Calculated properties

## BiRuTe (P21/c), temperature: 600, bands: hse06, carriers: electrons, doping: 19
perturbation theory (r2SCAN) results
electronic permittivity, as AMSET was given it: 25.3

## ZnCdHg2S4 (I-42m, tetragonal)
perturbation theory (r2SCAN) results
electronic permittivity, as AMSET was given it: 7.2

## AlZn2AgSe4 (I-42m, tetragonal)
perturbation theory (r2SCAN) results
electronic permittivity, as AMSET was given it: 6.3

## In2TeSe4 (C2/m, monoclinic), temperature: 300, bands: hse06, carriers: electrons, doping: 19
perturbation theory (r2SCAN) results
electronic permittivity, as AMSET was given it: 8.9

## Cd3Se2S (Cc, monoclinic)
perturbation theory (r2SCAN) results
electronic permittivity, as AMSET was given it: 6.2

## AgK5I4 (I4/mmm, tetragonal)
perturbation theory (r2SCAN) results
electronic permittivity, as AMSET was given it: 3.2

## ullmannite-type IrBiS
perturbation theory (r2SCAN) results
electronic permittivity, as AMSET was given it: 19.2

## delafossite GaCuO2
perturbation theory (r2SCAN) results
electronic permittivity, as AMSET was given it: 5.5

## BiAlCdTe (R3m, rhombohedral), temperature: 600, bands: hse06, carriers: electrons, doping: 19
perturbation theory (r2SCAN) results
electronic permittivity, as AMSET was given it: 11.5

## Pt2NaSe3 (P6_3mc, hexagonal)
perturbation theory (r2SCAN) results
electronic permittivity, as AMSET was given it: 11.1

## Al2SbSe4 (P4/nnc, tetragonal)
perturbation theory (r2SCAN) results
electronic permittivity, as AMSET was given it: 7.4

## Cd2Zn2TeS3 (C2)
perturbation theory (r2SCAN) results
electronic permittivity, as AMSET was given it: 6.1

## GaLa2N3 (C2/c, monoclinic)
perturbation theory (r2SCAN) results
electronic permittivity, as AMSET was given it: 7.7

## CdMg4Se5 (P3m1, trigonal)
perturbation theory (r2SCAN) results
electronic permittivity, as AMSET was given it: 4.6

## Zn2CdO3 (Cc, monoclinic)
perturbation theory (r2SCAN) results
electronic permittivity, as AMSET was given it: 5.6

## Zn2HgMgSe4 (I-42m, tetragonal)
perturbation theory (r2SCAN) results
electronic permittivity, as AMSET was given it: 6.5

## Ca3BO3P (P6_3/mmc, hexagonal)
perturbation theory (r2SCAN) results
electronic permittivity, as AMSET was given it: 4.6

## SnLi2S3 (Cc, monoclinic)
perturbation theory (r2SCAN) results
electronic permittivity, as AMSET was given it: 4.4

## Hg3MgS4 (P-43m, cubic)
perturbation theory (r2SCAN) results
electronic permittivity, as AMSET was given it: 7.2

## CdBeS2 (Pna21)
perturbation theory (r2SCAN) results
electronic permittivity, as AMSET was given it: 5.3

## Bi2CaSe4 (R-3m, rhombohedral)
perturbation theory (r2SCAN) results
electronic permittivity, as AMSET was given it: 10.4

## Zn2SiTe4 (I-42m)
perturbation theory (r2SCAN) results
electronic permittivity, as AMSET was given it: 8.1

## AlCdSbTe (R3m, rhombohedral), temperature: 600, bands: hse06, carriers: electrons, doping: 19
perturbation theory (r2SCAN) results
electronic permittivity, as AMSET was given it: 9.0

## GaInZn2O5 (P6_3/mmc, hexagonal)
perturbation theory (r2SCAN) results
electronic permittivity, as AMSET was given it: 4.1

## Au3K2RbP2 (R-3m, rhombohedral)
perturbation theory (r2SCAN) results
electronic permittivity, as AMSET was given it: 7.7

## AlGa2Te3 (C2/m, monoclinic), temperature: 600, bands: hse06, carriers: holes, doping: 19
perturbation theory (r2SCAN) results
electronic permittivity, as AMSET was given it: 7.3

## CuYS2 (Pnma, orthorhombic)
perturbation theory (r2SCAN) results
electronic permittivity, as AMSET was given it: 7.1

## AlCd2AgS4 (I-42m, tetragonal)
perturbation theory (r2SCAN) results
electronic permittivity, as AMSET was given it: 5.3

## Mg2InPN4 (Pmn21)
perturbation theory (r2SCAN) results
electronic permittivity, as AMSET was given it: 4.7

## AlZnON (Pmc2_1, orthorhombic)
perturbation theory (r2SCAN) results
electronic permittivity, as AMSET was given it: 4.2

## Cu2Ga2TeSe3 (C2)
perturbation theory (r2SCAN) results
electronic permittivity, as AMSET was given it: 10.2

## Al4InSb5 (Imm2, orthorhombic)
perturbation theory (r2SCAN) results
electronic permittivity, as AMSET was given it: 10.8